DFT results

L12 LaPd3 (111) surface, 12.2 Å thick film | DFT (PBEsol) | electronic density of states near the Fermi level (within about 0.2 eV) 0.332 states/eV per atom
rock salt calcium oxide (110) surface, 5.1 Å thick film | HSE06@PBE | calculated smallest direct gap 2.840 eV; vs experimental value: bulk CaO (NaCl structure, Fm-3m): smallest direct gap 6.88 eV (2 K, at X)
EuGaAl2As (11-20) surface in P3m1, 4.2 Å thick film | DFT (PBEsol) | vacuum work function 3.7 eV
Al8C3Si2Ge in Cm | DFT (PBE) (remark: doubtful: the cell and its end members may not have kept one structure) | mixing energy relative to Al8C3Si3 and Al8C3Ge3 in the Cm structure -4.246 meV/atom
Mo2Ga5 in P4/mbm | PET-OMat-S (machine-learned potential) | formation energy from the elements -0.1 eV per atom
ZnPb3 in Pm-3m | DFT (PBEsol) | calculated E_gap 0.0 eV
HfGeO4 in I41/a, (001) surface, 10.5 Å film | SevenNet-l3i5 (machine-learned potential) | surface formation energy 0.9 J/m²
NaNbSeS (11-20) surface in P-6m2, 3.4 Å thick film | DFT (PBE) (remark: doubtful) | vacuum work function 3.7 eV
1T-tin diselenide in P-3m1, two-dimensional (2D) nanosheet, thickness of 4 layers | PBE+D3 | hole eff. mass (directional harmonic avg.) 1.017 m_e
B20 manganese monosilicide (001) surface, 4.5 Å thick film | WC | total magnetic moment per atom 1.1 Bohr magnetons per atom
ordered Hf0.5Zr0.5O2 in P-42_1m, neutral Hf(Zr) defect, 24-atom supercell, referenced to the pure elements | r2SCAN meta-GGA (remark: doubtful: it includes the strain energy of another functional's geometry) | formation energy E_f -0.2 eV
ZnPt, (001)-oriented film, film thickness ~7 Å | DFT (PBEsol) (remark: doubtful) | electronic density of states near the Fermi level (within about 0.2 eV) 0.370 states/eV per atom
Pb3CdSn2Se6 in Cmmm | PET-OMat-S (machine-learned potential) | mean atomic volume 28 Å³ per atom
Ga2NAs (11-20) surface in P3m1, 5.4 Å thick film | DFT (PBE) | conduction band minimum below the vacuum level 4.6 eV
ordered Ge1.5Si1.5N4 in Pm, neutral V(Si) defect (site 3 of 3), 28 atoms per supercell | DFT (PBEsol) (remark: doubtful: the cell, or its vacuum, may be too small for this result) | calculated largest eigenvalue gap in the neighborhood of the Fermi level 2.877 eV
CsCuO in Cmcm, F(O) defect, 8.33% F-doped | DFT (PBEsol) | unit-cell parameter a 5.899 angstrom | unit-cell parameter b 10.36 angstrom | c 4.953 angstrom | average distance from the dopant site to its 2 nearest neighbors 2.100 angstrom | relative change in mean atomic volume 0.061 %
TiPdSi2 in P21/m, (010) surface, 7.0 Å film | DFT (PBEsol) | surface formation energy 1.6 J/m²
manganosite (manganese(II) oxide), (001)-oriented surface, 8.9 Å thick film | DFT (PBE) (remark: not the ground state) | ⟨dNN⟩ 2.223 angstrom | film thickness (nucleus to nucleus) 6.757 angstrom | shortest interatomic contact 2.223 angstrom
ordered Cd0.75Hg0.25S0.75Se0.25 in P3m1, neutral V(Cd) defect (site 1 of 3), 32 atoms per supercell | DFT (PBEsol) | calculated largest eigenvalue gap in the neighborhood of the Fermi level 0.457 eV | calculated ε(lowest unoccupied) − ε(highest occupied) 0.000 eV
ordered Mg2Si0.5Ge0.5 in P4/mmm | DFT-LDA | mean atomic volume 21 Å³ per atom
HfZrTiN3 in P3m1 | r2SCAN meta-GGA | electronic density of states near the Fermi level (within about 0.4 eV) 0.328 states/eV per atom
zinc blende titanium carbide, As(C) defect, sublattice concentration 1/16 | r2SCAN meta-GGA (remark: doubtful) | net spin magnetic moment per cell 0.464 μB | max. atomic spin moment ms 0.032 μB
GeCSi6 in R3 | PBE+D2 (remark: doubtful: it includes the strain energy of another functional's geometry) | mixing energy relative to GeSi3 and CSi3 in the R-3 structure 87.07 meV/atom
ordered SnSSe0.5Te0.5 in P3m1 | optB86b-vdW | electronic density of states near the Fermi level (within about 0.4 eV) 0.263 states/eV per atom